{"formula": "amorphous Sn61In39 oxide", "xc": "r²SCAN+rVV10", "remark": "a learned potential made the glass", "harmonic vibrational heat capacity per unit mass at 100 K [kJ/(kg K)]": 0.158, "harmonic vibrational heat capacity per unit mass at 150 K [kJ/(kg K)]": 0.233, "harmonic vibrational heat capacity per unit mass at 200 K [kJ/(kg K)]": 0.292, "harmonic vibrational heat capacity per unit mass at 250 K [kJ/(kg K)]": 0.335, "harmonic vibrational heat capacity per unit mass at room temperature [kJ/(kg K)]": 0.367, "harmonic vibrational heat capacity per unit mass at 400 K [kJ/(kg K)]": 0.407}
{"formula": "a-As29S24Se24Ge23", "xc": "r²SCAN+rVV10", "remark": "a learned potential made the glass", "harmonic vibrational heat capacity per unit mass at 500 K [kJ/(kg K)]": 0.372, "harmonic vibrational heat capacity per unit mass at 600 K [kJ/(kg K)]": 0.375}
{"formula": "a-Si0.9B0.1O1.3N0.43", "xc": "r²SCAN+rVV10", "remark": "a learned potential made the glass", "harmonic vibrational heat capacity per unit mass at 100 K [kJ/(kg K)]": 0.236, "harmonic vibrational heat capacity per unit mass at 150 K [kJ/(kg K)]": 0.388, "harmonic vibrational heat capacity per unit mass at 200 K [kJ/(kg K)]": 0.521, "harmonic vibrational heat capacity per unit mass at 250 K [kJ/(kg K)]": 0.635, "harmonic vibrational heat capacity per unit mass at room temperature [kJ/(kg K)]": 0.732, "harmonic vibrational heat capacity per unit mass at 400 K [kJ/(kg K)]": 0.882}
{"formula": "amorphous Si78Al22 oxynitride with 21% N", "xc": "r²SCAN+rVV10", "remark": "a learned potential made the glass", "harmonic vibrational heat capacity per unit mass at 500 K [kJ/(kg K)]": 0.976, "harmonic vibrational heat capacity per unit mass at 600 K [kJ/(kg K)]": 1.04}
{"formula": "Co80P12W8 metallic glass", "xc": "r²SCAN", "remark": "a learned potential made the glass; some cells are partly ordered", "harmonic vibrational heat capacity per unit mass at 500 K [kJ/(kg K)]": 0.368, "harmonic vibrational heat capacity per unit mass at 600 K [kJ/(kg K)]": 0.372}
{"formula": "amorphous Ge21Si18S61", "xc": "r²SCAN+rVV10", "remark": "a learned potential made the glass", "harmonic vibrational heat capacity per unit mass at 500 K [kJ/(kg K)]": 0.589, "harmonic vibrational heat capacity per unit mass at 600 K [kJ/(kg K)]": 0.599}
{"formula": "Co59B26Y15 metallic glass", "xc": "r²SCAN", "remark": "a learned potential made the glass", "harmonic vibrational heat capacity per unit mass at 100 K [kJ/(kg K)]": 0.225, "harmonic vibrational heat capacity per unit mass at 150 K [kJ/(kg K)]": 0.307, "harmonic vibrational heat capacity per unit mass at 200 K [kJ/(kg K)]": 0.359, "harmonic vibrational heat capacity per unit mass at 250 K [kJ/(kg K)]": 0.392, "harmonic vibrational heat capacity per unit mass at room temperature [kJ/(kg K)]": 0.415, "harmonic vibrational heat capacity per unit mass at 400 K [kJ/(kg K)]": 0.443}
{"formula": "Ni64B36 metallic glass", "xc": "r²SCAN", "remark": "a learned potential made the glass", "harmonic vibrational heat capacity per unit mass at 100 K [kJ/(kg K)]": 0.224, "harmonic vibrational heat capacity per unit mass at 150 K [kJ/(kg K)]": 0.331, "harmonic vibrational heat capacity per unit mass at 200 K [kJ/(kg K)]": 0.404, "harmonic vibrational heat capacity per unit mass at 250 K [kJ/(kg K)]": 0.454, "harmonic vibrational heat capacity per unit mass at room temperature [kJ/(kg K)]": 0.488, "harmonic vibrational heat capacity per unit mass at 400 K [kJ/(kg K)]": 0.530}